DFT results

A Zn atom (neighbours O at 1.92, 1.95 and 2.01 Å; H at 1.79 Å; nearest metal Zn at 2.80 Å; 1.79 Å from the defect) at an O vacancy holding one H (charge +1; as H on metal; the missing O was bonded to 1 In, 1 Ga and 1 Zn; nearest metals Zn at 1.8 Å, In at 2.0 Å, Ga at 2.8 Å, Zn at 3.0 Å and Zn at 3.3 Å) in amorphous InGaZnO4 of low density (5.24 g/cm³) was studied in r2SCAN (remark: such values missed their lab check; a learned potential made the glass; the structure isn't a minimum in HSE06), where its ⁶⁷Zn quadrupole coupling constant (C_Q) equals 17.1 MHz and its quadrupolar asymmetry parameter η_Q equals 0.57.